| formula | case | functional | remark | result |
|---|---|---|---|---|
| bare TiN(100) surface | ordered monolayer of the phosphonic acid C8H19O3P (R-PO(OH)2 → RPO3H* + ½ H2, R = octyl), grafting density 4.48 molecules/nm², 2 per simulation cell | optB88-vdW on rev-vdW-DF2 geometries | this kind of calculation missed its lab check; such changes were mostly too negative; noisy by about 0.05 eV | overlayer-induced change in work function ΔW 0.41 eV |
| anatase-type TiO$_2$ with a clean exposed (101) plane | ordered monolayer of the phosphonic acid C11H25O3P (R-PO(OH)2 → RPO3H* + H*, R = undecyl, H* on a surface anion), grafting density 2.58 molecules/nm², 1 per simulation cell | optB88-vdW on rev-vdW-DF2 geometries | this kind of calculation missed its lab check; such changes were mostly too negative | work function change upon coating (vacuum level shift, no band bending) -1.30 eV |
| pristine W(110) | ordered monolayer of the phosphonic acid C10H6F17O3P (R-PO(OH)2 → RPO3* + H2, R = 1H,1H,2H,2H-perfluorodecyl), grafting density 2.36 molecules/nm², 1 per simulation cell | rev-vdW-DF2 | this kind of calculation missed its lab check; such changes were mostly too negative | overlayer-induced change in work function ΔW -0.66 eV |
| bare Cu(111) | ordered monolayer of the alcohol C12H26O (R-OH → RO* + ½ H2, R = dodecyl), 5.21 molecules per nm², 2 per cell | BEEF-vdW on rev-vdW-DF2 geometries | this kind of calculation missed its lab check; such changes were mostly too negative | overlayer-induced change in work function ΔW -1.42 eV |
| bare Cu$_2$O(111) surface | ordered monolayer of the phosphonic acid C2H7O3P (R-PO(OH)2 → RPO3H* + H*, R = ethyl, H* on a surface anion), grafting density 3.23 molecules/nm², 1 per simulation cell | optB88-vdW on rev-vdW-DF2 geometries | this kind of calculation missed its lab check; such changes were mostly too negative; a non-stoichiometric surface may be more stable; includes a rearrangement of the surface | work function change upon coating (vacuum level shift, no band bending) -1.00 eV |
| bare Co(0001) | ordered monolayer of the thiol C11H24OS (R-SH → RS* + ½ H2, R = 11-hydroxyundecyl), 5.44 molecules per nm², 2 per cell | optB88-vdW on rev-vdW-DF2 geometries | this kind of calculation missed its lab check; such changes were mostly too negative; noisy by about 0.05 eV | overlayer-induced change in work function ΔW -1.92 eV |
| bare Ag(111) | ordered monolayer of the thiol C8H18S (R-SH → RS* + ½ H2, R = octyl), 4.63 molecules per nm², 1 per cell | BEEF-vdW on rev-vdW-DF2 geometries | this kind of calculation missed its lab check; without the metal adatoms that real thiolates bind; such changes were mostly too negative | overlayer-induced change in work function ΔW -0.35 eV |
| OH-covered (0001) face of α-Al$_2$O$_3$ bearing 15.3 bridging OH groups per square nanometre | ordered monolayer of the silanetriol C12H12O3Si (O-H* + R-Si(OH)3 → O-Si(OH)2R* + H2O, R = biphenyl-4-yl), grafting density 5.11 molecules/nm², 2 per simulation cell | r²SCAN+rVV10 on rev-vdW-DF2 geometries | this kind of calculation missed its lab check; such changes were mostly too negative; the silanes aren't cross-linked | work function change upon coating (vacuum level shift, no band bending) 1.08 eV |
| pristine Ru(0001) | ordered monolayer of the phosphonic acid C8H19O3P (R-PO(OH)2 → RPO3* + H2, R = octyl), grafting density 3.97 molecules/nm², 1 per simulation cell | rev-vdW-DF2 | this kind of calculation missed its lab check; such changes were mostly too negative | overlayer-induced change in work function ΔW -1.20 eV |
| α-cristobalite SiO2(101) with 4.9 single silanols per nm² | ordered monolayer of the aminosilane C14H16F17NSi (O-H* + R-SiMe2(NMe2) → O-SiMe2R* + HNMe2, R = 1H,1H,2H,2H-perfluorodecyl), 2.45 molecules per nm², 2 per cell | r²SCAN+rVV10 on rev-vdW-DF2 geometries | this kind of calculation missed its lab check; such changes were mostly too negative | work function change upon coating (vacuum level shift, no band bending) -0.06 eV |
| bare monoclinic WO$_3$(001) substrate | ordered monolayer of the carboxylic acid C7H6O2 (R-COOH → RCOO* + H*, R = phenyl, H* on a surface anion), grafting density 3.69 molecules/nm², 2 per simulation cell | rev-vdW-DF2 | this kind of calculation missed its lab check; such changes were mostly too negative; protons moved, so the layer isn't quite the equation's product | work function change upon coating (vacuum level shift, no band bending) -2.35 eV |
| pristine Mo(110) | ordered monolayer of the phosphonic acid C12H27O3P (R-PO(OH)2 → RPO3* + H2, R = dodecyl), grafting density 4.09 molecules/nm², 2 per simulation cell | r²SCAN+rVV10 on rev-vdW-DF2 geometries | this kind of calculation missed its lab check; such changes were mostly too negative | overlayer-induced change in work function ΔW -1.59 eV |
| bare GaN(10-10) | ordered monolayer of the thiol C12H26S (R-SH → RS* + H*, R = dodecyl, H* on a surface anion), 3.04 molecules per nm², 1 per cell | rev-vdW-DF2 | this kind of calculation missed its lab check; such changes were mostly too negative | work function change upon coating (vacuum level shift, no band bending) -0.14 eV |
| H-terminated Ge(100)-(2×1) (one H per dimer atom) | ordered monolayer of the alkyne C10H18 (Ge-H* + R-C≡CH → Ge-CH=CHR*, R = octyl), grafting density 3.13 molecules/nm², 1 per simulation cell | BEEF-vdW on rev-vdW-DF2 geometries | this kind of calculation missed its lab check; such changes were mostly too negative | work function change upon coating (vacuum level shift, no band bending) -0.79 eV |
| bare monoclinic HfO$_2$(001) substrate | ordered monolayer of the phosphonic acid C10H6F17O3P (R-PO(OH)2 → RPO3H* + H*, R = 1H,1H,2H,2H-perfluorodecyl, H* on a surface anion), grafting density 2.53 molecules/nm², 2 per simulation cell | r²SCAN+rVV10 on rev-vdW-DF2 geometries | this kind of calculation missed its lab check; such changes were mostly too negative; protons moved, so the layer isn't quite the equation's product; includes a rearrangement of the surface | work function change upon coating (vacuum level shift, no band bending) -0.63 eV |
| bare Au(111) | ordered monolayer of the thiol C6HF5S (R-SH → RS* + ½ H2, R = pentafluorophenyl), 2.75 molecules per nm², 1 per cell | optB88-vdW on rev-vdW-DF2 geometries | this kind of calculation missed its lab check; without the metal adatoms that real thiolates bind; such changes were mostly too negative; noisy by about 0.05 eV; without the herringbone reconstruction | overlayer-induced change in work function ΔW 0.10 eV |